Relaxed structures from a DFT study of a free-standing 1.82 nm thick (111) film of OsAl (Pm-3m); 21 atomic layers, both faces Al-terminated

They can include metastable forms, forms that only their symmetry keeps from distorting, and reference structures, such as a clean host or a free molecule. Many lattices were held, and may come from another functional.

A film (11 Al and 10 Os atoms), relaxed in PBEsol:
21
Lattice="4.2392 0 0 2.1196 3.6713 0 0 0 32.3" pbc="T T F"
Al 2.12 1.224 7.584
Os 4.239 2.448 8.418
Al 0 0 9.199
Os 2.12 1.224 10.151
Al 4.239 2.448 10.97
Os 0 0 11.808
Al 2.12 1.224 12.712
Os 4.239 2.448 13.556
Al 0 0 14.415
Os 2.12 1.224 15.289
Al 4.239 2.448 16.15
Os 0 0 17.011
Al 2.12 1.224 17.885
Os 4.239 2.448 18.744
Al 0 0 19.588
Os 2.12 1.224 20.492
Al 4.239 2.448 21.33
Os 0 0 22.149
Al 2.12 1.224 23.101
Os 4.239 2.448 23.882
Al 0 0 24.716

A film (11 Al and 10 Os atoms), relaxed in r2SCAN:
21
Lattice="4.2392 0 0 2.1196 3.6713 0 0 0 32.3" pbc="T T F"
Al 2.12 1.224 7.6
Os 4.239 2.448 8.38
Al 0 0 9.21
Os 2.12 1.224 10.145
Al 4.239 2.448 10.954
Os 0 0 11.806
Al 2.12 1.224 12.704
Os 4.239 2.448 13.556
Al 0 0 14.411
Os 2.12 1.224 15.288
Al 4.239 2.448 16.15
Os 0 0 17.012
Al 2.12 1.224 17.889
Os 4.239 2.448 18.744
Al 0 0 19.596
Os 2.12 1.224 20.494
Al 4.239 2.448 21.346
Os 0 0 22.155
Al 2.12 1.224 23.09
Os 4.239 2.448 23.92
Al 0 0 24.7
